formula & space group & method & volume per atom [Å^3/atom] \\
\hline
Ba2Cu2RhO6 & R-3m & r²SCAN & 14.2 \\
SrAgSn$_4$ & P2$_1$/m & r²SCAN & 27.4 \\
Na$_2$YGaCl$_6$ & R3 & r2SCAN+rVV10 & 26.7 \\
Pt11Ga5 & P2/m & r²SCAN & 14.9 \\
RbTlCuCl$_4$ & P2$_1$/m & r2SCAN+U+rVV10 & 28.3 \\
MgAuAl & P$\bar{6}$2m & r²SCAN & 18.0 \\
RbMnBr2F & P4/mmm & r2SCAN+U+rVV10 & 24.8 \\
Li$_2$TlPuCl$_8$ & Cmmm & r2SCAN+rVV10 & 24.8 \\
Cu$_3$Au$_7$ & C2/m & r²SCAN & 15.8 \\
SrLaCuTeSe$_2$ & Cmcm & r2SCAN+rVV10 & 28.8 \\
CaPb3Zr4O12 & P1 & r²SCAN & 14.1 \\
LaFe2B2 & I4/mmm & r²SCAN & 13.7 \\